{"formula": "4H-SiC", "sg": "P63mc", "case": "B on C's site next to Mg on Si's site, on the quasi-cubic site of C and the quasi-cubic site of Si, net spin 1 μB at charge +2 and 2 μB at charge +1", "xc": "HISS", "remark": "it has rearranged away from the named sites; one charge is never the lowest (negative U); the same atoms are lower as another defect; this method missed its lab check", "(2+/1+) thermodynamic transition level above the valence band edge [eV]": 1.75, "(2+/1+) thermodynamic transition level below the conduction band edge [eV]": 1.93}
{"formula": "rutile TiO2", "sg": "P42/mnm", "case": "vanadium (V, which isn't a vacancy) on Ti's site, net spin 1 μB at charge 0 and 2 μB at charge -1", "xc": "HSE", "remark": "depends on the cell's size", "(0/1-) thermodynamic transition level above the valence band edge [eV]": 2.18, "(0/1-) thermodynamic transition level below the conduction band edge [eV]": 1.24}